First-principles data

Calculations on GeSi3O8 in C2/m, no. 12 ((100) plane strained biaxially by +1.5%, remaining dimensions unchanged) with DFT (LDA) yield an effective mass of electrons of 0.46 m_0.